formula; system; theory; remark; core-level I 3d5/2 binding energy (from the Fermi level, calibrated to one measured line) [eV]
bare (111)-oriented copper surface; I atom (bonded to 3 Cu of the surface) of reacted SiH2I2 (split into H2ISi (on Cu) and I (on Cu)), areal coverage of 1.14 per square nanometer; r2SCAN ΔSCF on r2SCAN+rVV10 geometries; "its lab check passed, but had no case like this; other products may be lower"; 619.39